First-principles data

[r²SCAN+rVV10] cluster of 4 W atoms on Si(111) with each top Si atom bonded to one CH3, most stable isomer lying flat on the surface: shortest W-W internuclear distance in the cluster = 2.29 angstrom, shortest distance to a surface H atom = 2.34 angstrom, sum of the Bader charges of the cluster atoms = 0.12 e, cluster net spin magnetic moment from Hirshfeld analysis = 0.0 μ_B, cluster–substrate binding energy excluding the relaxation of the detached cluster (positive = bound) = 0.89 eV